Relaxed structures from a DFT study of these cases:
- tetrakis(dimethylamido)hafnium adsorbed on a full inhibitor layer of dichlorodimethylsilane (bound by SiMe2Cl2 + H* → SiC2H6Cl* + HCl; 3.3 per nm²) on amorphous HfO2 with 6.7 OH per nm²
- the reaction Hf(NMe2)4 → HfC8H24N4(H)* (in which the surface's O-H bond parts, with what it took from the surface in brackets; Hf(NMe2)4 = tetrakis(dimethylamido)hafnium) at a full inhibitor layer of dichlorodimethylsilane (bound by SiMe2Cl2 + H* → SiC2H6Cl* + HCl; 3.3 per nm²) on amorphous HfO2 with 6.7 OH per nm²
- the reaction O-[C2H6ClSi]* + Hf(NMe2)4 → O-Hf(NMe2)3* + [C2H6ClSi]NMe2 (Hf(NMe2)4 = tetrakis(dimethylamido)hafnium) at a full inhibitor layer of dichlorodimethylsilane (bound by SiMe2Cl2 + H* → SiC2H6Cl* + HCl; 3.3 per nm²) on amorphous HfO2 with 6.7 OH per nm²
- the reaction O-H* + Hf(NMe2)4 → O-Hf(NMe2)3* + HNMe2 (Hf(NMe2)4 = tetrakis(dimethylamido)hafnium) at a full inhibitor layer of dichlorodimethylsilane (bound by SiMe2Cl2 + H* → SiC2H6Cl* + HCl; 3.3 per nm²) on amorphous HfO2 with 6.7 OH per nm²
- tetrakis(dimethylamido)hafnium adsorbed on a full inhibitor layer of dichlorodimethylsilane (bound by SiMe2Cl2 + H* → SiC2H6Cl* + HCl; 3.3 per nm²), less one molecule per cell, on amorphous HfO2 with 6.7 OH per nm²
- the reaction O-H* + Hf(NMe2)4 → O-Hf(NMe2)3* + HNMe2 (Hf(NMe2)4 = tetrakis(dimethylamido)hafnium) at a full inhibitor layer of dichlorodimethylsilane (bound by SiMe2Cl2 + H* → SiC2H6Cl* + HCl; 3.3 per nm²), less one molecule per cell, on amorphous HfO2 with 6.7 OH per nm²
- the reaction Hf(NMe2)4 → HfC8H24N4(H)* (in which the surface's O-H bond parts, with what it took from the surface in brackets; Hf(NMe2)4 = tetrakis(dimethylamido)hafnium) at a full inhibitor layer of dichlorodimethylsilane (bound by SiMe2Cl2 + H* → SiC2H6Cl* + HCl; 3.3 per nm²), less one molecule per cell, on amorphous HfO2 with 6.7 OH per nm²
- the reaction O-[C2H6ClSi]* + Hf(NMe2)4 → O-Hf(NMe2)3* + [C2H6ClSi]NMe2 (Hf(NMe2)4 = tetrakis(dimethylamido)hafnium) at a full inhibitor layer of dichlorodimethylsilane (bound by SiMe2Cl2 + H* → SiC2H6Cl* + HCl; 3.3 per nm²), less one molecule per cell, on amorphous HfO2 with 6.7 OH per nm²

They can include metastable forms and reference structures, such as a clean host or a free molecule. Learned potentials proposed many of the starting structures, and made any amorphous part.

A slab (C8Cl4H34Hf28O63Si4), relaxed in r2SCAN+rVV10 with the first 49 atoms held:
141
Lattice="11.0452 0 0 -0.3012 10.8186 0 0 0 30" pbc="T T F"
H 3.936 6.808 6
O 4.147 7.473 6.655
H 0.503 1.544 7.021
H 2.618 3.776 7.005
O 1.034 0.885 7.479
O 1.971 3.436 7.627
H 6.892 8.544 7.691
O 1.544 9.102 7.87
O 9.528 8.735 8.066
Hf 3.057 7.979 8.209
H 4.377 10.627 8.22
O 2.018 6.307 8.3
O 4.565 9.685 8.312
O 6.901 8.257 8.61
Hf -0.088 9.996 8.559
O 10.165 4.413 8.75
Hf 2.333 1.742 8.914
O 4.261 1.958 8.916
Hf 1.026 4.792 8.981
H 6.879 6.044 8.958
O 9.872 0.572 9.287
O 6.962 5.309 9.578
O 7.571 2.533 9.751
Hf 8.725 8.243 9.782
O 1.72 0.124 9.932
Hf 5.617 9.168 10.042
O 1.548 3.061 10.13
Hf 8.717 4.309 10.109
O 3.958 7.954 10.117
Hf 5.618 2.347 10.356
O 9.403 6.454 10.389
O 10.53 9.066 10.431
O 5.564 0.263 10.567
Hf 8.797 1.012 10.78
O 7.66 9.826 10.836
O 0.983 5.385 10.872
O 5.046 4.194 10.951
O 6.887 7.56 10.973
O 9.74 2.813 11.216
Hf 6.206 5.764 11.69
O 1.466 8.172 11.661
Hf 0.733 10.249 11.7
Hf -0.152 6.857 11.828
Hf 0.517 3.438 11.92
O 7.726 4.499 11.956
O 4.279 2.079 12.061
O 6.846 1.814 12.203
Hf 3.387 7.977 12.179
O 5.192 9.052 12.168
O 9.97 0.189 12.258
O 1 1.495 12.346
O 4.183 6.137 12.374
Hf 5.189 0.314 12.649
O 10.276 5.046 12.585
O 2.786 10.191 12.582
Hf 4.056 3.948 12.821
O 9.39 8.121 12.83
Hf 7.368 8.65 12.773
O 2.071 4.033 13.144
O 6.782 6.84 13.457
O 6.734 10.439 13.492
Hf 7.432 3.186 13.573
O 5.795 4.335 13.614
O 0.439 9.916 13.731
O 0.388 6.87 13.9
Hf 10.772 1.074 13.979
O -0.058 3.162 14.184
O 8.849 1.788 14.316
O 3.002 8.105 14.265
O 4.493 0.073 14.556
Hf 10.243 5.153 14.565
O 3.847 2.787 14.78
O 8.265 4.752 14.806
Hf 10.137 8.621 14.766
Hf 2.257 10.113 14.754
O 6.476 1.866 14.905
H 5.001 6.195 14.984
O 7.847 8.675 14.986
Hf 7.87 0.21 15.144
O 1.548 1.236 15.058
Hf 1.873 3.349 15.083
O 3.174 5.227 15.181
Hf 7.496 6.588 15.416
Hf 1.857 6.841 15.381
O 9.566 10.527 15.355
O 9.551 6.84 15.615
O 0.752 5.018 15.802
O 5.453 6.179 15.846
Hf 4.836 1.533 15.94
O 0.959 8.664 15.862
O 3.443 0.033 16.688
O 6.617 0.242 16.819
H 4.816 8.729 16.924
H 8.501 3.309 16.983
Hf 4.121 4.996 16.98
O 2.582 3.405 17.15
H 10.093 4.1 17.095
O 5.297 3.239 17.204
H 10.871 1.808 17.281
O 2.727 6.613 17.255
O 7.48 6.138 17.415
H 3.004 0.029 17.543
H 1.011 0.557 17.58
C 9.197 3.82 17.653
H 8.455 8.687 17.688
C 5.193 8.718 17.949
C 0.567 1.458 18.001
H 5.841 3.215 18.007
H 2.616 7.034 18.119
H 5.638 7.74 18.13
Si 6.437 10.071 18.134
H 8.899 10.345 18.145
C 8.2 9.526 18.339
H 9.498 3.125 18.436
Si 8.356 5.273 18.446
Si 1.804 2.768 18.454
H 4.343 8.849 18.619
H 0.46 4.748 18.787
H 0.032 1.184 18.916
O 4.427 5.436 18.893
H 10.163 6.885 18.879
C 1.06 4.123 19.449
H 8.358 9.201 19.369
C 9.442 6.344 19.499
Cl 3.238 1.789 19.596
Cl 6.334 0.432 19.789
Cl 7.136 4.217 19.821
H 1.814 4.769 19.895
H 8.838 7.079 20.031
H 6.528 7.231 19.997
H 0.42 3.738 20.246
H 9.989 5.765 20.242
Si 4.381 6.07 20.379
Cl 2.665 7.34 20.392
C 5.813 7.176 20.817
H 5.48 8.188 21.049
H 3.176 4.217 21.526
C 4.067 4.816 21.705
H 6.338 6.772 21.685
H 4.92 4.137 21.774
H 3.954 5.321 22.667

A slab (C16Cl4H58Hf29N4O63Si4), relaxed in r2SCAN+rVV10 with the first 49 atoms held:
178
Lattice="11.0452 0 0 -0.3012 10.8186 0 0 0 35" pbc="T T F"
H 3.936 6.808 6
O 4.147 7.473 6.655
H 0.503 1.544 7.021
H 2.618 3.776 7.005
O 1.034 0.885 7.479
O 1.971 3.436 7.627
H 6.892 8.544 7.691
O 1.544 9.102 7.869
O 9.528 8.735 8.066
Hf 3.057 7.979 8.209
H 4.377 10.627 8.22
O 2.018 6.307 8.3
O 4.565 9.685 8.311
O 6.901 8.257 8.61
Hf -0.088 9.996 8.559
O 10.165 4.413 8.75
Hf 2.333 1.742 8.914
O 4.261 1.958 8.916
Hf 1.026 4.792 8.981
H 6.879 6.044 8.958
O 9.872 0.572 9.287
O 6.962 5.309 9.578
O 7.571 2.533 9.751
Hf 8.725 8.243 9.782
O 1.72 0.124 9.932
Hf 5.617 9.168 10.042
O 1.548 3.061 10.13
Hf 8.717 4.309 10.109
O 3.958 7.954 10.117
Hf 5.618 2.347 10.356
O 9.403 6.454 10.389
O 10.53 9.066 10.431
O 5.564 0.263 10.567
Hf 8.797 1.012 10.78
O 7.66 9.826 10.836
O 0.983 5.385 10.872
O 5.046 4.194 10.951
O 6.887 7.56 10.973
O 9.74 2.813 11.216
Hf 6.206 5.764 11.69
O 1.466 8.172 11.661
Hf 0.733 10.249 11.7
Hf -0.152 6.857 11.828
Hf 0.517 3.438 11.92
O 7.726 4.499 11.956
O 4.279 2.079 12.061
O 6.846 1.814 12.203
Hf 3.387 7.977 12.179
O 5.192 9.052 12.168
O 9.98 0.194 12.251
O 1.009 1.501 12.359
O 4.188 6.139 12.373
Hf 5.192 0.314 12.645
O 10.271 5.047 12.58
O 2.785 10.196 12.576
Hf 4.046 3.947 12.824
O 9.377 8.126 12.823
Hf 7.362 8.642 12.779
O 2.059 4.052 13.134
O 6.793 6.82 13.472
O 6.752 10.444 13.478
Hf 7.438 3.189 13.571
O 5.791 4.324 13.622
O 0.441 9.92 13.727
O 0.367 6.901 13.902
Hf 10.774 1.076 13.983
O -0.063 3.172 14.193
O 8.853 1.79 14.319
O 3.018 8.111 14.266
O 4.527 0.02 14.548
Hf 10.258 5.184 14.553
O 3.788 2.707 14.7
Hf 2.268 10.099 14.73
O 8.275 4.746 14.825
Hf 10.148 8.606 14.753
O 6.486 1.865 14.914
H 5.059 5.973 15.025
O 7.827 8.663 14.995
Hf 7.872 0.21 15.136
O 1.518 1.233 15.09
Hf 1.867 3.352 15.072
O 3.224 5.155 15.173
Hf 7.487 6.57 15.428
Hf 1.924 6.832 15.439
O 9.561 10.516 15.352
O 9.538 6.846 15.639
O 0.795 5.058 15.738
Hf 4.818 1.549 15.892
O 5.475 6.097 15.899
O 0.961 8.673 15.86
H 5.237 8.443 16.637
O 3.437 0.047 16.654
O 6.66 0.239 16.853
H 9.548 3.923 16.904
O 5.087 3.242 17.127
Hf 3.979 5.128 17.068
O 2.438 3.478 17.211
O 2.709 6.641 17.272
H 2.903 0.224 17.432
H 0.882 0.604 17.414
H 10.768 1.903 17.414
O 7.49 6.115 17.484
H 8.559 8.697 17.541
H 10.636 5.171 17.554
H 5.839 3.249 17.745
C 5.281 8.595 17.719
C 9.841 4.475 17.804
C 0.513 1.439 18.008
H 0.276 7.62 18.039
H 4.269 8.853 18.018
H 2.001 9.21 18.05
Si 6.47 9.954 18.055
H 5.568 7.651 18.178
C 8.23 9.41 18.3
H 8.918 10.26 18.306
Si 1.802 2.695 18.488
H 10.21 3.738 18.51
Si 8.313 5.213 18.505
H 0.047 1.053 18.92
Cl 7.384 3.361 19.051
O 4.373 5.297 19.109
C 0.228 7.629 19.13
C 1.975 9.282 19.139
H 2.203 7.289 19.311
H 8.294 8.914 19.271
Cl 3.363 1.631 19.41
H 10.545 8.376 19.448
H 1.261 10.046 19.444
H 1.091 4.821 19.531
H -0.071 6.648 19.493
H 2.964 9.545 19.516
N 1.549 7.982 19.696
Cl 6.299 0.069 19.863
C 1.211 3.791 19.865
C 8.572 5.953 20.202
H 8.777 7.022 20.169
H 0.255 3.436 20.258
H 6.354 7.467 20.284
Si 4.703 5.642 20.623
H 4.757 8.103 20.64
H 1.93 3.779 20.679
H 9.42 5.452 20.677
H 7.711 5.795 20.848
C 5.466 7.313 20.895
H 0.024 0.885 21.115
H 9.047 10.029 21.132
H 6.425 4.034 21.407
H 4.806 3.363 21.499
H 3.369 10.549 21.514
H 1.645 0.523 21.715
C 5.394 4.27 21.662
Cl 2.859 5.913 21.787
N -0.024 9.734 21.84
C 0.585 0.332 21.883
H 5.741 7.441 21.946
H 9.336 8.47 21.933
Hf 1.332 8.216 21.951
C 9.586 9.534 21.95
H 0.217 5.128 22.169
H 4.729 9.951 22.455
C 3.662 10.201 22.507
H 5.336 4.539 22.719
H 0.311 0.773 22.854
N 2.88 9.055 22.926
H 9.195 9.956 22.888
C -0.098 5.586 23.107
H 3.849 0.227 23.202
H 9.858 5.466 23.195
N 0.28 6.979 23.158
H 0.364 5.014 23.926
H 4.381 8.214 24.145
C 3.333 8.543 24.205
C -0.164 7.609 24.39
H 0.136 8.662 24.423
H 9.787 7.576 24.489
H 2.736 7.683 24.515
H 3.272 9.308 24.992
H 0.266 7.113 25.271

A slab (C8Cl4H34Hf28O63Si4), relaxed in r2SCAN+rVV10 with the first 49 atoms held:
141
Lattice="11.0452 0 0 -0.3012 10.8186 0 0 0 30" pbc="T T F"
H 3.936 6.808 6
O 4.147 7.473 6.655
H 0.503 1.544 7.021
H 2.618 3.776 7.005
O 1.034 0.885 7.479
O 1.971 3.436 7.627
H 6.892 8.544 7.691
O 1.544 9.102 7.87
O 9.528 8.735 8.066
Hf 3.057 7.979 8.209
H 4.377 10.627 8.22
O 2.018 6.307 8.3
O 4.565 9.685 8.312
O 6.901 8.257 8.61
Hf -0.088 9.996 8.559
O 10.165 4.413 8.75
Hf 2.333 1.742 8.914
O 4.261 1.958 8.916
Hf 1.026 4.792 8.981
H 6.879 6.044 8.958
O 9.872 0.572 9.287
O 6.962 5.309 9.578
O 7.571 2.533 9.751
Hf 8.725 8.243 9.782
O 1.72 0.124 9.932
Hf 5.617 9.168 10.042
O 1.548 3.061 10.13
Hf 8.717 4.309 10.109
O 3.958 7.954 10.117
Hf 5.618 2.347 10.356
O 9.403 6.454 10.389
O 10.53 9.066 10.431
O 5.564 0.263 10.567
Hf 8.797 1.012 10.78
O 7.66 9.826 10.836
O 0.983 5.385 10.872
O 5.046 4.194 10.951
O 6.887 7.56 10.973
O 9.74 2.813 11.216
Hf 6.206 5.764 11.69
O 1.466 8.172 11.661
Hf 0.733 10.249 11.7
Hf -0.152 6.857 11.828
Hf 0.517 3.438 11.92
O 7.726 4.499 11.956
O 4.279 2.079 12.061
O 6.846 1.814 12.203
Hf 3.387 7.977 12.179
O 5.192 9.052 12.168
O 9.963 0.187 12.26
O 0.998 1.493 12.346
O 4.177 6.124 12.357
Hf 5.182 0.307 12.644
O 10.267 5.041 12.571
O 2.78 10.188 12.566
Hf 4.046 3.949 12.815
O 9.396 8.114 12.813
Hf 7.368 8.661 12.768
O 2.073 4.044 13.149
O 6.761 6.861 13.475
O 6.73 10.454 13.484
Hf 7.446 3.165 13.592
O 5.786 4.336 13.647
O 0.432 9.911 13.726
O 0.417 6.854 13.89
Hf 10.762 1.068 13.98
O -0.062 3.157 14.167
O 8.839 1.768 14.327
O 2.998 8.092 14.251
O 4.489 0.008 14.541
Hf 10.239 5.147 14.549
Hf 10.143 8.62 14.745
O 3.835 2.768 14.798
Hf 2.243 10.085 14.751
O 6.466 1.859 14.917
O 8.276 4.722 14.854
O 7.867 8.717 14.931
O 1.536 1.225 15.056
Hf 1.859 3.336 15.084
H 5.583 5.114 15.093
Hf 7.856 0.175 15.158
O 3.177 5.181 15.251
Hf 7.498 6.635 15.426
Hf 1.896 6.815 15.376
O 9.571 10.519 15.365
O 9.531 6.83 15.542
O 0.727 5.025 15.813
Hf 4.812 1.46 15.921
O 0.965 8.632 15.852
O 5.73 5.551 15.989
O 3.369 0.001 16.666
O 6.511 0.145 16.781
H 10.444 2.658 16.826
Hf 4.08 4.86 17.066
H 0.084 1.073 17.237
O 2.444 3.398 17.169
O 2.903 6.662 17.242
H 2.8 0.155 17.432
O 5.111 3.007 17.351
O 7.538 7.063 17.396
C 10.929 2.075 17.616
H 9.083 4.327 17.673
H -0.186 6.706 17.739
H 8.551 9.434 17.88
H 4.249 9.18 17.958
H 2.85 7.171 18.054
H 5.462 2.815 18.232
H 5.583 8.005 18.153
Si 1.387 2.903 18.323
H 10.292 8.29 18.253
Si 6.33 10.336 18.304
H 10.207 2.004 18.435
H 7.496 4.319 18.441
H 8.927 0.279 18.488
C 8.52 4.681 18.543
C 10.267 7.227 18.493
C 5.153 8.937 18.522
Si 8.533 6.539 18.56
C 8.135 10.13 18.611
H 0.159 4.876 18.825
O 4.247 5.126 19.045
Cl 2.332 1.395 19.416
H 8.947 4.236 19.442
C 0.892 4.308 19.396
H 10.747 7.097 19.465
Cl 6.001 1.006 19.629
H 1.726 4.969 19.622
H 4.895 8.815 19.572
H 8.36 9.752 19.606
H 0.428 3.982 20.327
Cl 7.829 7.195 20.41
Si 4.451 5.112 20.663
H 5.316 7.414 21.046
Cl 6.253 4.149 21.057
H 3.546 7.337 21.158
H 3.02 3.139 21.253
C 4.479 6.815 21.392
C 3.225 4.129 21.655
H 2.282 4.66 21.79
H 4.546 6.734 22.479
H 3.673 3.999 22.644

A slab (C8Cl4H34Hf28O63Si4), relaxed in r2SCAN+rVV10 with the first 49 atoms held:
141
Lattice="11.0452 0 0 -0.3012 10.8186 0 0 0 30" pbc="T T F"
H 3.936 6.808 6
O 4.147 7.473 6.655
H 0.503 1.544 7.021
H 2.618 3.776 7.005
O 1.034 0.885 7.479
O 1.971 3.436 7.627
H 6.892 8.544 7.691
O 1.544 9.102 7.87
O 9.528 8.735 8.066
Hf 3.057 7.979 8.209
H 4.377 10.627 8.22
O 2.018 6.307 8.3
O 4.565 9.685 8.312
O 6.901 8.257 8.61
Hf -0.088 9.996 8.559
O 10.165 4.413 8.75
Hf 2.333 1.742 8.914
O 4.261 1.958 8.916
Hf 1.026 4.792 8.981
H 6.879 6.044 8.958
O 9.872 0.572 9.287
O 6.962 5.309 9.578
O 7.571 2.533 9.751
Hf 8.725 8.243 9.782
O 1.72 0.124 9.932
Hf 5.617 9.168 10.042
O 1.548 3.061 10.13
Hf 8.717 4.309 10.109
O 3.958 7.954 10.117
Hf 5.618 2.347 10.356
O 9.403 6.454 10.389
O 10.53 9.066 10.431
O 5.564 0.263 10.567
Hf 8.797 1.012 10.78
O 7.66 9.826 10.836
O 0.983 5.385 10.872
O 5.046 4.194 10.951
O 6.887 7.56 10.973
O 9.74 2.813 11.216
Hf 6.206 5.764 11.69
O 1.466 8.172 11.661
Hf 0.733 10.249 11.7
Hf -0.152 6.857 11.828
Hf 0.517 3.438 11.92
O 7.726 4.499 11.956
O 4.279 2.079 12.061
O 6.846 1.814 12.203
Hf 3.387 7.977 12.179
O 5.192 9.052 12.168
O 9.965 0.189 12.26
O 0.999 1.494 12.348
O 4.176 6.124 12.357
Hf 5.185 0.308 12.644
O 10.268 5.041 12.571
O 2.779 10.186 12.566
Hf 4.044 3.949 12.815
O 9.397 8.115 12.813
Hf 7.368 8.661 12.768
O 2.071 4.046 13.151
O 6.76 6.861 13.475
O 6.734 10.454 13.481
Hf 7.446 3.164 13.592
O 5.786 4.336 13.647
O 0.433 9.911 13.727
O 0.417 6.854 13.892
Hf 10.763 1.069 13.982
O -0.064 3.158 14.171
O 8.839 1.769 14.33
O 2.997 8.09 14.251
O 4.49 0.003 14.539
Hf 10.24 5.147 14.55
Hf 10.144 8.619 14.745
Hf 2.246 10.079 14.75
O 3.831 2.765 14.789
O 6.461 1.856 14.907
O 8.276 4.72 14.854
O 7.863 8.717 14.934
O 1.536 1.228 15.057
Hf 1.858 3.337 15.087
H 5.588 5.105 15.085
Hf 7.856 0.173 15.157
O 3.175 5.18 15.255
Hf 7.497 6.633 15.426
Hf 1.897 6.814 15.38
O 9.571 10.519 15.362
O 9.53 6.83 15.541
O 0.725 5.027 15.82
Hf 4.809 1.46 15.914
O 0.965 8.631 15.854
O 5.734 5.542 15.983
O 3.07 10.813 16.662
O 6.507 0.157 16.78
H 10.462 2.617 16.895
Hf 4.088 4.862 17.067
O 2.453 3.4 17.168
O 2.934 6.68 17.236
H 0.141 1.04 17.265
O 5.113 3.003 17.345
H 2.804 0.147 17.428
O 7.536 7.044 17.398
C 10.974 2.031 17.666
H 9.069 4.312 17.665
H -0.18 6.664 17.743
H 8.524 9.36 17.825
H 2.902 7.207 18.038
H 4.262 9.196 18.055
H 5.472 2.809 18.224
H 5.609 8.032 18.22
H 10.313 8.262 18.233
H 9.002 0.233 18.328
Si 1.428 2.888 18.343
Si 6.368 10.36 18.302
H 10.273 1.935 18.5
H 7.499 4.301 18.465
C 8.523 4.665 18.547
C 10.275 7.202 18.487
C 8.179 10.114 18.535
Si 8.538 6.524 18.559
C 5.191 8.971 18.585
H 0.166 4.834 18.842
O 4.252 5.112 19.049
Cl 2.428 1.406 19.424
H 8.97 4.218 19.435
C 0.92 4.292 19.411
H 10.751 7.08 19.462
H 8.443 9.782 19.538
Cl 6.12 1.06 19.632
H 1.739 4.975 19.617
H 4.98 8.872 19.649
H 0.474 3.966 20.352
Cl 7.841 7.207 20.401
Si 4.445 5.118 20.669
H 3.561 7.379 21.013
Cl 6.258 4.185 21.086
H 5.33 7.398 21.124
H 3.043 3.131 21.288
C 4.437 6.832 21.373
C 3.23 4.132 21.672
H 2.28 4.651 21.796
H 4.363 6.773 22.461
H 3.677 4.027 22.664

A slab (C16Cl4H58Hf29N4O63Si4), relaxed in r2SCAN+rVV10 with the first 49 atoms held:
178
Lattice="11.0452 0 0 -0.3012 10.8186 0 0 0 35" pbc="T T F"
H 3.936 6.808 6
O 4.147 7.473 6.655
H 0.503 1.544 7.021
H 2.618 3.776 7.005
O 1.034 0.885 7.479
O 1.971 3.436 7.627
H 6.892 8.544 7.691
O 1.544 9.102 7.869
O 9.528 8.735 8.066
Hf 3.057 7.979 8.209
H 4.377 10.627 8.22
O 2.018 6.307 8.3
O 4.565 9.685 8.311
O 6.901 8.257 8.61
Hf -0.088 9.996 8.559
O 10.165 4.413 8.75
Hf 2.333 1.742 8.914
O 4.261 1.958 8.916
Hf 1.026 4.792 8.981
H 6.879 6.044 8.958
O 9.872 0.572 9.287
O 6.962 5.309 9.578
O 7.571 2.533 9.751
Hf 8.725 8.243 9.782
O 1.72 0.124 9.932
Hf 5.617 9.168 10.042
O 1.548 3.061 10.13
Hf 8.717 4.309 10.109
O 3.958 7.954 10.117
Hf 5.618 2.347 10.356
O 9.403 6.454 10.389
O 10.53 9.066 10.431
O 5.564 0.263 10.567
Hf 8.797 1.012 10.78
O 7.66 9.826 10.836
O 0.983 5.385 10.872
O 5.046 4.194 10.951
O 6.887 7.56 10.973
O 9.74 2.813 11.216
Hf 6.206 5.764 11.69
O 1.466 8.172 11.661
Hf 0.733 10.249 11.7
Hf -0.152 6.857 11.828
Hf 0.517 3.438 11.92
O 7.726 4.499 11.956
O 4.279 2.079 12.061
O 6.846 1.814 12.203
Hf 3.387 7.977 12.179
O 5.192 9.052 12.168
O 9.981 0.191 12.245
O 1.019 1.499 12.351
O 4.178 6.132 12.374
Hf 5.204 0.324 12.645
O 10.256 5.043 12.579
O 2.797 10.177 12.57
Hf 4.045 3.922 12.829
O 9.383 8.125 12.798
Hf 7.355 8.663 12.771
O 2.067 4.091 13.173
O 6.766 6.86 13.495
O 6.734 10.464 13.487
Hf 7.405 3.185 13.606
O 5.77 4.343 13.647
O 0.442 9.911 13.717
O 0.396 6.864 13.88
Hf 10.763 1.071 13.968
O -0.066 3.152 14.156
O 8.833 1.787 14.316
O 3.009 8.075 14.254
O 4.504 0.136 14.521
Hf 10.2 5.141 14.555
Hf 10.132 8.626 14.715
Hf 2.295 10.085 14.696
O 3.771 2.715 14.753
O 8.22 4.734 14.934
O 7.85 8.726 14.938
O 6.45 1.898 14.967
O 1.515 1.205 15.086
Hf 1.856 3.31 15.092
Hf 7.849 0.221 15.153
H 5.086 5.861 15.336
O 9.564 10.531 15.325
O 3.162 5.145 15.425
Hf 1.855 6.831 15.367
Hf 7.458 6.694 15.466
O 9.514 6.842 15.517
O 0.72 5.045 15.778
O 0.943 8.617 15.833
Hf 4.781 1.507 16.034
O 5.54 6.032 16.185
H 6.033 3.853 16.379
O 3.226 10.571 16.549
H 10.653 2.626 16.607
O 6.632 0.295 16.873
O 5.351 3.472 16.95
H 0.962 0.098 17.071
O 2.419 3.187 17.226
Hf 3.862 4.872 17.274
O 2.748 6.741 17.314
H 2.799 10.573 17.407
O 7.703 7.174 17.465
H 9.56 0.049 17.676
C 10.793 2.898 17.661
H 10.711 3.981 17.714
H 10.64 8.079 17.676
H 8.548 9.254 17.729
H 0.036 6.379 17.759
H 8.575 4.334 17.977
C 1.163 0.423 18.087
H 2.446 7.258 18.064
Si 1.416 2.264 18.213
H 9.96 2.444 18.194
C 8.598 10.215 18.244
C 10.546 7.177 18.28
Si 7.208 0.114 18.395
H 0.235 0.275 18.644
Si 8.77 6.705 18.571
H 1.59 10.59 18.566
Cl 4.241 1.538 18.704
H 4.639 7.223 18.668
C 8.429 4.922 18.884
H 5.056 9.465 18.923
H 7.374 4.825 19.138
H -0.013 7.38 19.233
H 9.028 10.053 19.234
Cl 7.593 1.965 19.278
O 3.437 4.756 19.266
H 5.592 5.861 19.294
H 6.251 7.478 19.263
C 5.35 6.912 19.437
C 5.802 9.995 19.515
H 9.002 4.466 19.689
H 10.752 3.685 20.049
N 1.452 2.465 20.074
H 0.842 5.691 20.087
H 6.414 9.291 20.072
H 5.291 10.648 20.212
H 10.426 1.967 20.283
H 2.286 7.513 20.284
H 2.744 0.819 20.537
C 0.068 2.784 20.526
Cl 8.459 7.591 20.486
H 1.004 0.429 20.558
H 3.141 9.021 20.65
C 1.755 1.186 20.792
H 6.047 4.475 20.852
H 5.632 2.031 21.029
Hf 2.998 4.027 20.997
C 2.945 8.003 21.001
C 0.566 5.763 21.143
Si 4.589 7.162 21.102
H 10.585 5.387 21.246
H 0.527 6.826 21.414
H 0.064 2.929 21.607
C 5.926 4.947 21.828
H 1.701 1.37 21.863
N 4.582 5.585 21.945
H 4.86 0.741 21.964
C 5.135 1.809 21.97
N 1.499 5.024 21.972
H 6.732 5.676 21.968
H 2.427 8.071 21.958
N 3.968 2.637 22.16
Cl 5.673 8.371 22.418
H 6.007 4.172 22.586
H 5.862 1.934 22.788
C 1.048 5.085 23.347
C 3.338 2.294 23.42
C 4.267 5.728 23.385
H 3.133 1.213 23.48
H 0.072 4.59 23.471
H 3.382 6.347 23.517
H 2.38 2.805 23.555
H 0.911 6.129 23.67
H 4.08 4.741 23.812
H 5.101 6.189 23.919
H 1.752 4.622 24.035
H 3.974 2.542 24.285
